HSE06-D3(BJ)//r2SCAN+rVV10 run on amorphous SiO2 with 1.4 free OH per nm², etch step (*O)3Si(OH) + H2O(g) + H2O(g) → (*O)2Si(OH)2 + *OH + H2O(g) (H2O breaking the Si-O back bond, with a second H2O as the proton's relay), at the Si that starts bonded to O at 1.62, O at 1.64, O at 1.64 and O at 1.66 Å, whose 1.66 Å bond breaks, 1.45 nm² cell (remark: r2SCAN+rVV10 missed its lab check on barriers; a higher saddle may lie on the way; one patch of a glass that a learned potential made; one site of one small amorphous model; the barrier may be largely the molecule's release from another site; the surface is metastable, as it has a lower form) finished: activation barrier (from the adsorbed state) = 1.57 eV, transition-state energy (relative to the separated reactants) = -0.29 eV, reverse barrier (from the adsorbed products) = 2.05 eV
r2SCAN+rVV10 run on (0001)-oriented AlN with OH (θ = 0.75) and H2O (θ = 0.25) preadsorbed on separate top Al atoms, plus HCl adsorbed at an areal density of 8.0 × 10¹⁴ cm⁻², 1.00 nm² slab cell (remark: a rebuilt layer, which a real surface needn't reach; from a provisional projection; the polar slab has an unscreened field; the starting surface has a lower form) finished: mean ICOHP of the intact back bonds to Al before the modification (surface N bonded to 1 H of the added atoms) = -5.73 eV, mean ICOHP of the intact back bonds to Al after the modification (surface N bonded to 1 H of the added atoms) = -5.81 eV